r²SCAN gives CsZn4SbAs2 (R-3m) a density of 5.54 g/cc, a cohesive energy of 2.17 eV per atom and a D(EF) of 0.032 per eV per atom. PBE predicts that Cs2LiLaI6 (Fm-3m) has a total magnetic moment per atom of 0.0 Bohr magnetons per atom. rev-vdW-DF2 predicts that KCu2Se2 (I4/mmm) has a density of 5.07 g/cc, an energy relative to competing phases of -32 meV/atom and a D(EF) of 0.55 per eV per atom. PBE gives vacancy-ordered double perovskite Rb2PtCl6 (Fm-3m) a formation energy of -1.3 eV per atom. In experiments on Rb2PtCl6 (Fm-3m), the formation enthalpy is -1245.6 kJ/mol (298 K).